DFT results

slab model of the orthorhombic Pca21 Hf0.5Zr0.5O2 (001) surface (free-standing, 6 cation layers), polar axis: c, ordering: alternate Hf and Zr planes, adsorbates per 26 Å²: 1 NH2⁻ on positive face, 1 H⁺ on negative face by LDA on r2SCAN+rVV10 geometries (remark: not checked against measurements; rough, as the bare film leaves this phase) → energy change from the bare film (per pair of charges put on the faces, taking up NH3, negative if favorable) -1.413 eV
the gas-phase dissociative electron attachment e⁻ + CMe → C⁻ + CH3 by CCSD(T)//ωB97X-D3(BJ) (remark: not checked against measurements) → thermochemical threshold energy at 0 K 2.37 eV
CoCp(CO)2 adsorbed on hydroxylated rutile SnO2(110), with 4.7 terminal OH and 4.7 bridging OH per nm², coverage 0.78 per nm², intact by HSE06-D3//r2SCAN+rVV10 (remark: not checked against measurements; the gap nearly closes, so it's sensitive to the cell and method; depends on the slab's thickness) → adsorption energy (negative if bound) -0.67 eV
(100) face of silicon, 2×1 reconstructed and covered with one hydrogen per dimer atom, after 6.8 hydrogen atoms per square nanometer are swapped for fluorine, recoil ejection of F from the surface, outermost F atom with 1 F-Si bond to the surface, recoil along the outward surface normal, 1.18 nm² cell, 0 K by r2SCAN molecular dynamics (remark: this method missed its lab check on differences between elements' cohesive energies) → threshold recoil energy 6.78 eV, ratio of the threshold recoil energy to the frozen-atom removal energy 1.19
pristine (100) surface of TiN, 3-hexyne adsorbed, cell footprint 1.16 nm², gas pressure set to 10 Pa by transition-state theory on rev-vdW-DF2//r2SCAN+rVV10 (remark: not checked against measurements) → log10 of the equilibrium fractional coverage by the intact molecule, ignoring reactions (250 °C) -6.7
the aqueous cleavage of the Ge-O bond of Ge(OH)3-OGe(OH)3 (a cluster model of GeO2) by Cl⁻, 3 further explicit waters, etchant at 1 mol/L, associative path by LC-ωPBE-D3(BJ)/SMD//B3LYP-D4 (remark: this method missed its lab check) → Gibbs energy of the reactant complex relative to the separated reactants (25 °C) -0.3 kJ/mol, Gibbs energy of the first transition state relative to the separated reactants (Ge-Cl forms, 25 °C) 29.1 kJ/mol, Gibbs energy of the intermediate relative to the separated reactants (adduct, 25 °C) 22.5 kJ/mol, Gibbs energy of the second transition state relative to the separated reactants (Ge-O breaks, 25 °C) 72.5 kJ/mol, Gibbs energy of the product complex relative to the separated reactants (25 °C) 26.1 kJ/mol
amorphous phase of In-Ga-Zn-O with 2:2:1 cation stoichiometry, Ga atom (bonded to 5 O at 1.86 to 2.06 Å) (the highest in coupling of 3 such), non-defective cell, melt-quench realization 5 by LAK on r2SCAN geometries (remark: such values missed their lab check; a learned potential made the glass) → quadrupole coupling C_Q of ⁷¹Ga 3.2 MHz
the reaction Co(EtCp)* → Co* + (EtCp)* on Co(0001) by rev-vdW-DF2 (remark: this method missed its lab check; the saddle has no imaginary mode on a rigid slab) → activation barrier from the adsorbed reactant 0.64 eV
an O vacancy with added F near the interface of amorphous HfO2 on amorphous InGaZnO4, 1.1 Å into the amorphous HfO2 from interface 1 by DFT-HSE06 (remark: one site in one model; includes a wider rearrangement of the stack; not checked against measurements) → binding energy (positive if bound) relative to a free F atom (charge +1 before and after) 7.38 eV
monoclinic InGaZnO4 in P2/m, No. 10, Al–O complex (Al_Ga–O_i), Ga and Zn ordered in rows, charge +1, spin 1/2, about Cs symmetry, nucleus: O with 1 O at 1.31 Å, 1 Al at 1.95 Å and 1 In at 2.36 Å, part of the defect and with the most spin by DFT-HSE06 → isotropic ¹⁷O hyperfine coupling a -41.7 MHz, axial ¹⁷O hyperfine coupling b (A∥ = a + 2b) -84.2 MHz, net spin on the atom (in its Voronoi cell) 0.478 electrons, net s spin on the atom (in its PAW sphere) 0.008 electrons, net p spin on the atom (in its PAW sphere) 0.396 electrons
gas-phase reaction Fe(nacnac)2 → Fe(nacnac) + nacnac, nacnac: N,N'-dimethyl-2,4-pentanediiminato by PBE0-D3(BJ) (remark: not checked against measurements; a ground state's spin is unsure) → bond dissociation enthalpy at 298 K 445.5 kJ/mol, reaction entropy at 298 K and 1 bar 217 J/(mol K)
CrB-type ZrAl, r2SCAN-relaxed structure, a < c < b by LAK → product ρλ of resistivity and mean free path (constant mean free path, along a) 7.29 ×10⁻¹⁶ Ω m², product ρλ of resistivity and mean free path (constant mean free path, along b) 22.2 ×10⁻¹⁶ Ω m², product ρλ of resistivity and mean free path (constant mean free path, along c) 21.1 ×10⁻¹⁶ Ω m², product ρλ of resistivity and mean free path (constant mean free path, from the conductivity's mean over directions) 13.1 ×10⁻¹⁶ Ω m²
Br-covered Ru(0001) (4.0 Br atoms per nm² on the terrace), etch step *RuBr + *Br → RuBr2(g) (the Ru is an adatom, and takes Br from the terrace), surface area of 1.01 nm² per cell by r2SCAN+rVV10 (remark: not checked against measurements; a higher saddle may lie on the way; the open-shell product is less sure) → overall barrier (largest rise from any state to a later one, desorption included) 5.16 eV
surface reaction ScCl3(ads) + Al(ads) → ScCl2(ads) + AlCl(ads) on Al/Sc-terminated Al3Sc(111) by harmonic transition-state theory on rev-vdW-DF2 (remark: this method missed its lab check on barriers) → log10 of the forward rate constant in s⁻¹ (200 °C, per site at unit coverages) 2.9, log10 of the forward rate constant in s⁻¹ (300 °C, per site at unit coverages) 4.6, log10 of the forward rate constant in s⁻¹ (400 °C, per site at unit coverages) 5.8, log10 of the backward rate constant in s⁻¹ (300 °C, per site at unit coverages) 10.5
slab model of the orthorhombic Pca21 HfO2 (001) surface (free-standing, 6 cation layers), polar axis c, 1×2 cell, with 2 × (OH⁻ added on the positive face and H⁺ added on the negative face), doped with 1 La for Hf and 1 F for O per 52 Å² cell, dopants in the outermost cation layer at the polarization's positive face by r2SCAN+rVV10 (remark: not checked against measurements) → shortest distance from La to F 2.66 Å, mean change in the bond vectors far from the dopants 0.01 Å
bare Ru(0001) versus methylated amorphous SiO2 (SiOCH model) with 2.8 Si-CH3 per nm² and 1.4 OH per nm², initial uptake of tricarbonyl(trimethylenemethane)ruthenium after the inhibitor butylphosphonic acid (100 Pa; a layer with a one-molecule gap in each cell wherever it stays, which leaves SiOCH with none), p_precursor = 10 Pa by transition-state theory on optB88-vdW//r2SCAN+rVV10 (no better than guessing on published processes) (remark: r2SCAN+rVV10 missed its lab check on sticking probabilities; first steps on ideal surfaces, not a film's selectivity; one patch of a glass that a learned potential made; the slab may have a lower form; this approach missed its lab check on selectivity; uptake on Ru(0001) is rough; uptake on SiOCH may be too low) → log10 of the uptake rate on Ru(0001) over that on SiOCH (150 °C) -17.1
amorphous oxide of Ga and Zn in the atomic ratio 1:1, Zn atom (neighbours O at 1.95, 2.07, 2.28 and 2.48 Å; H at 1.59 Å; nearest metal Zn at 3.13 Å; 1.59 Å from the defect) at interstitial H (charge -1; as H on metal; nearest metals Zn at 1.6 Å, Ga at 2.6 Å, Zn at 2.6 Å, Zn at 3.0 Å and Ga at 3.1 Å) by r2SCAN ΔSCF (remark: not checked against measurements; a learned potential made the glass; usually not the lowest form at this charge; without the cell's charged background, about 0.2 eV higher per unit of positive charge) → core-level Zn 2p binding-energy shift (relative to its element's mean in the defect-free film) -0.28 eV
W at the Mo(110)/TiN(001) coincidence interface, interfacial solute density of one atom per 0.84 nm², 12:10 surface cells in coincidence at 26.2°, TiN side strained by -1.9% and -4.1% by DFT-PBEsol (remark: the same calculation in r2SCAN missed its lab check; an idealized interface, with no sites tried inside the TiN; the fracture surfaces are metastable) → Rice-Wang change in the work of separation per solute atom (negative if embrittling) (solute on the Mo fracture surface) -0.01 eV
Sn adatom on free-standing O-doped 1H-WSe2 monolayer (one upper-face Se replaced by O), as adsorbed, incident from above by r2SCAN+rVV10 (remark: this method missed its lab check) → height above the sheet's mid-plane 3.39 Å
the gas-phase dissociation RhOCl2⁺ → RhOCl⁺ + Cl by ωB97M-V//ωB97X-D3(BJ) (remark: not checked against measurements; a ground state's spin is unsure) → dissociation energy at 0 K 2.04 eV
third transition state in the aqueous cleavage of the Si-N bond of Si(NH2)2(OH)-NHSiH3 (a cluster model of silicon nitride) by acetic acid, 3 further explicit waters, etchant at 1 mol/L, associative path; at this point: H transfer by ωB97M-V/SMD//B3LYP-D4 → Si-N Wiberg bond order (bond to the leaving group) 0.76, intrinsic atomic orbital charge on the central Si 1.78 e, intrinsic atomic orbital charge on the leaving N -1.18 e
non-crystalline SiO2 with 4.1 surface OH groups per square nanometer, reaction O-H* + Hf(NEtMe)4 → O-Hf(NEtMe)3* + HNEtMe (Hf(NEtMe)4 = tetrakis(ethylmethylamido)hafnium) at a full inhibitor layer of (dimethylamino)trimethylsilane (bound by SiMe3(NMe2) + H* → SiC3H9* + C2H7N; 2.8 per nm²), cell footprint 1.45 nm², gas pressure set to 10 Pa by transition-state theory on optB88-vdW//r2SCAN+rVV10 (remark: not checked against measurements; an unconfirmed saddle; one patch of a glass that a learned potential made; the slab has a lower form; with estimated vibrations) → Arrhenius activation energy of the reaction from the adsorbed state (250 °C) 1.86 eV, log10 of the rate constant of the reaction from the adsorbed state in s⁻¹ (250 °C) -9.2, log10 of the reverse rate constant in s⁻¹ (250 °C) 8.0, log10 of the reaction probability per collision (250 °C) -20.4
adsorbed CH3 on hydroxylated alpha-Al2O3(0001), 15.3 bridging OH/nm², undissociated, 0.73 molecules/nm² by HSE06-D3//r2SCAN+rVV10 (remark: not checked against measurements) → adsorption energy (negative if bound) -0.23 eV
aqueous equilibrium [NbO(O2)(OH)2(H2O)2]⁻ + H2O2 ⇌ [NbO(O2)2(H2O)2]⁻ + 2 H2O, ligand, in any protonation state: peroxide by r2SCAN-D4/SMD//B3LYP-D4 with 12 explicit outer waters (remark: not checked against measurements, and ωB97M-V/SMD's mean absolute error on binding constants is 1.8 log units) → log10 of the equilibrium constant at 25 °C 6.3